trigonal AuIn2P3 (space group #156) was studied in DFT-PBEsol, where its heat of formation equals 0.01 eV atom⁻¹.
Within optB88-vdW, trigonal NbSSe3W (space group #156) (remark: doubtful: it includes the strain energy of another functional's geometry) is found to have a heat of formation of -0.78 eV atom⁻¹.
Within DFT-PBEsol, rhombohedral Mg3O4Zn (space group #166) is found to have a heat of formation of -2.40 eV atom⁻¹.
Within DFT-r2SCAN, monoclinic Cu3PS4 (copper(I) tetrathiophosphate) (space group #4) is found to have a heat of formation of -0.26 eV atom⁻¹.
Within DFT-PBEsol, orthorhombic Cd2Mn2N (space group #65) is found to have a heat of formation of 0.00 eV atom⁻¹.
Pd5In3 (space group Pbam) was studied in PW91 (remark: doubtful: it includes the strain energy of another functional's geometry), where its heat of formation equals -0.50 eV atom⁻¹.
Within SevenNet-0 (machine-learned potential), hexagonal MoN2V (space group #187) is found to have a heat of formation of -0.60 eV atom⁻¹.
monoclinic AlLaO6Y2 (space group #8) was studied in MACE-MPA-0+D3(BJ) (machine-learned potential), where its heat of formation equals -3.45 eV atom⁻¹.
cubic HfLaNaO6Ti (space group #216) was studied in DFT-PBEsol, where its heat of formation equals -3.19 eV atom⁻¹.
Within DFT-r2SCAN, trigonal C4Hf5V (space group #164) (remark: doubtful: it includes the strain energy of another functional's geometry) is found to have a heat of formation of -0.75 eV atom⁻¹.
ZrTiO4 (space group I-4m2) was studied in MACE-MPA-0 (machine-learned potential), where its heat of formation equals -3.33 eV atom⁻¹. Experiment gives ZrTiO4 (Pbcn) a formation enthalpy of -2024.1 kJ/mol (298 K).
Within PET-OMAD-S (machine-learned potential), Sc3Al2InN6 (space group P-1) (P-1 order with 43% unlike pairs) is found to have a heat of formation of -1.37 eV atom⁻¹.
Within DFT-PBE, monoclinic LiNaO2Ta (space group #8) is found to have a heat of formation of -1.62 eV atom⁻¹.
rhombohedral Mg5S3Se2 (space group #160) was studied in DFT-PBE (remark: doubtful: it includes the strain energy of another functional's geometry), where its heat of formation equals -1.35 eV atom⁻¹.
Within revPBE, hexagonal AlBBaF2O3 (space group #190) is found to have a heat of formation of -3.04 eV atom⁻¹.
tetragonal BLiO4Pb (space group #82) was studied in DFT-r2SCAN, where its heat of formation equals -1.80 eV atom⁻¹.
Within SevenNet-l3i5 (machine-learned potential), tetragonal BaCuS4Sn (space group #107) is found to have a heat of formation of -0.55 eV atom⁻¹.
orthorhombic MgO3Zn2 (space group #20) was studied in AM05, where its heat of formation equals -1.83 eV atom⁻¹.
cubic K3Sr (space group #221) was studied in MACE-MPA-0 (machine-learned potential), where its heat of formation equals 0.10 eV atom⁻¹.
cubic CdGeIn (space group #216) was studied in DFT (LDA), where its heat of formation equals 0.15 eV atom⁻¹.
tetragonal GeHfN2 (space group #129) was studied in DFT (LDA) (remark: doubtful: it includes the strain energy of another functional's geometry), where its heat of formation equals -1.16 eV atom⁻¹.
Within SCAN, monoclinic Re4S3Se3Te2 (space group #6) (remark: doubtful: it includes the strain energy of another functional's geometry) is found to have a heat of formation of -0.16 eV atom⁻¹.
tetragonal Al2AsSb (space group #115) was studied in DFT-PBEsol, where its heat of formation equals -0.24 eV atom⁻¹.
Within SCAN, trigonal AlIn2P2Sb (space group #156) (remark: doubtful: it includes the strain energy of another functional's geometry) is found to have a heat of formation of -0.32 eV atom⁻¹.
Within DFT-PBEsol, tetragonal CsF6KW (space group #129) (remark: doubtful: it includes the strain energy of another functional's geometry) is found to have a heat of formation of -2.53 eV atom⁻¹.
orthorhombic CuIn (space group #74) was studied in DFT-r2SCAN, where its heat of formation equals 0.09 eV atom⁻¹.
Within DFT-PBEsol, cubic Lu2Si2O7 (lutetium disilicate) (space group #227) is found to have a heat of formation of -3.24 eV atom⁻¹.
BaAg2O2 (space group P-3m1) was studied in SevenNet-0 (machine-learned potential) (remark: doubtful: it relaxed to a cell whose proportions differ from the given one's by over 8%), where its heat of formation equals -0.98 eV atom⁻¹.
NiCu2 (space group Fm-3m) was studied in DFT-PBEsol, where its heat of formation equals 0.61 eV atom⁻¹.
Within optB88-vdW, monoclinic InN6Sc5 (space group #10) (remark: doubtful: it includes the strain energy of another functional's geometry) is found to have a heat of formation of -1.84 eV atom⁻¹.
trigonal In8S3Se5 (space group #156) was studied in PBE+D3(BJ), where its heat of formation equals -0.51 eV atom⁻¹.
Within DFT-PBEsol, trigonal TiO2 (titanium(IV) oxide) (space group #152) is found to have a heat of formation of -3.04 eV atom⁻¹. When TiO2 (tetragonal (γ)) is measured, the formation enthalpy is -944 kJ/mol (298 K).